| Compound | Symmetry | System | Theory | Remark | Shortest Cl–neighbor distance in the first coordination shell [angstrom] | Longest Cl bond length in the first coordination shell [angstrom] |
|---|---|---|---|---|---|---|
| AlSCl | #156 | ε = +1.5% along [1-100], all other strain components zero | HSE06+D3 | doubtful: the cell may not be fully relaxed | 2.076 | 2.076 |
| gallium monochloride | #12 | - | HSE06+D3 | - | 2.406 | 2.408 |